Simulation summary

- Mo (space group Im-3m), C_i–Cl_Mo defect pair, 108-atom host supercell, defects separated by 2.39 Å, no host atom adjacent to both, 5 molybdenum atoms next to the carbon: RPBE on rescaled r²SCAN geometries (remark: not checked against measurements; the interaction reaches far, so further shells and periodic images may matter) E_bind (> 0 attractive, < 0 repulsive) 0.708 eV
- Ru (space group P6_3/mmc), O_i–S_Ru defect pair, supercell of 96 sites, pair distance 4.13 Å, 1 shared host neighbour, O with 4 neighbouring Ru: r2SCAN (remark: not checked against measurements; the interaction reaches far, so further shells and periodic images may matter) E_bind (> 0 attractive, < 0 repulsive) 0.770 eV